DFT results

MgRhGa (P31m), Sn substituting for Mg, 1 in 9 / vdW-DF (remark: doubtful: it includes the strain energy of another functional's geometry) / ΔE_sub: 0.79 eV
Mo1 Ta2 (C2/m), Fe dopant on a Mo site (FeMo), 1 in 12 / hybrid DFT (HSE06) / ΔE_sub: 1.56 eV
Ge8 Si1 Sn3 (P3m1), Al dopant on a Si site (AlSi), 1 in 4 / r2SCAN+D3(BJ)-ATM (remark: doubtful) / ΔE_sub: -0.25 eV
Fe1 Ni1 Pt2 (P4/mmm), Ir dopant on a Ni site (IrNi), 1 in 8 / SOGGA (remark: doubtful: it includes the strain energy of another functional's geometry) / ΔE_sub: 0.56 eV
C1 Ga1 Ti6 (R3̄), P dopant on a C site (PC), 1 in 4 / r2SCAN+SOC / ΔE_sub: 1.05 eV
SeO2 (Pmc21), Al substituting for Se (site 2 of 2), 1 in 8 / r2SCAN+D3(BJ) (remark: doubtful: it includes the strain energy of another functional's geometry) / ΔE_sub: -3.64 eV
La2PdSi3 (Fmmm), Ba substituting for La (next to 4 Pd and 8 Si), 1 in 8 / r2SCAN+SOC (remark: doubtful: it includes the strain energy of another functional's geometry) / ΔE_sub: 1.23 eV
Nb3 Ni1 (Pm3̄n), Pt dopant on a Ni site (PtNi), 1 in 8 / DFT (PBEsol) / ΔE_sub: -1.37 eV
In6 Pt1 (P4/mmm), Pd dopant on a Pt site (PdPt), 1 in 4 / DFT (PBEsol) / ΔE_sub: 0.11 eV
tetragonal AgInS₂, Ta dopant on an In site (TaIn), 1 in 8 / mBEEF (remark: doubtful: it includes the strain energy of another functional's geometry) / ΔE_sub: 1.09 eV
L12 Fe₃Ge, Mn dopant on a Fe site (MnFe), 1 in 24 / DFT (r2SCAN) (remark: doubtful: the reference from which the result counts may be unsound) / ΔE_sub: -0.03 eV
In3 Rh2 Sc3 (P6̄2m), Sn dopant on an In site (SnIn), 1 in 9 / DFT (PBEsol) / ΔE_sub: -0.36 eV
Ga2 N1 Sc6 (Fm3̄m), Hg dopant on a Ga site (HgGa), 1 in 8 / DFT (PBEsol) / ΔE_sub: 0.00 eV
Fe1 V2 W1 (Fm3̄m), Nb dopant on a vanadium site (Nb_{V}), 1 in 16 / r2SCAN-L (remark: doubtful: it includes the strain energy of another functional's geometry) / ΔE_sub: 0.51 eV
Ca2Cu4Si3P (P4mm), C substituting for P, 1 in 4 / DFT (PBEsol) / ΔE_sub: 3.05 eV
Sr3MgP (Pm-3m), As substituting for P, 1 in 8 / AM05 (remark: doubtful: it includes the strain energy of another functional's geometry) / ΔE_sub: 0.08 eV
Mg4NiZn (Fmmm), Au substituting for Zn, 1 in 4 / PET-OMAD-S (machine-learned potential) / ΔE_sub: -1.20 eV
Ge3Sb2SeTe5 (P1), Bi substituting for Ge (site 2 of 3), 1 in 9 / DFT (LDA) (remark: doubtful: it includes the strain energy of another functional's geometry) / ΔE_sub: -0.02 eV
Ge3 Sr5 (I4/mcm), Sb dopant on a Ge site (SbGe) (9-fold site), 1 in 12 / N12 (remark: doubtful: it includes the strain energy of another functional's geometry) / ΔE_sub: -0.90 eV
Au1 Ir1 Ti4 (P4/mmm), Pt dopant on an Ir site (PtIr), 1 in 4 / optPBE-vdW / ΔE_sub: 0.17 eV
C1 La1 Si2 V2 (P4/mmm), Pb dopant on a Si site (Pb_{Si}), 1 in 8 / OFR2 (remark: doubtful: it includes the strain energy of another functional's geometry) / ΔE_sub: 1.76 eV
Ag2Ga3Al6 (R-3m), Hg substituting for Ga (site 1 of 2), 1 in 12 / SG4 (remark: doubtful: it includes the strain energy of another functional's geometry) / ΔE_sub: 0.40 eV
Co1 Sn1 Y1 (Pnma), Pt dopant on a Co site (PtCo), 1 in 8 / PET-OMat-S (machine-learned potential) / ΔE_sub: -1.55 eV
Sn5 Sr1 Te6 (C2/m), Al dopant on a Sn site (AlSn) (site 3 of 3), 1 in 15 / hybrid DFT (HSE06) (remark: doubtful: it includes the strain energy of another functional's geometry) / ΔE_sub: 0.59 eV